{"formula": "non-crystalline SiO2 with 4.1 surface OH groups per square nanometer", "case": "reaction O-H* + MoF6 → O-MoF5* + HF at a full inhibitor layer of bis(dimethylamino)dimethylsilane (bound by SiMe2(NMe2)2 + H* → SiC4H12N* + C2H7N; 2.1 per nm²), 1.45 nm² cell", "xc": "r2SCAN+rVV10", "remark": "one patch of a glass that a learned potential made; the slab has a lower form", "Bader charge of the reacting O atom at the transition state [e]": -1.43, "Bader charge of the reacting H atom at the transition state [e]": 0.71, "Bader charge of the reacting Mo atom at the transition state [e]": 3.02, "Bader charge of the reacting F atom at the transition state [e]": -0.71}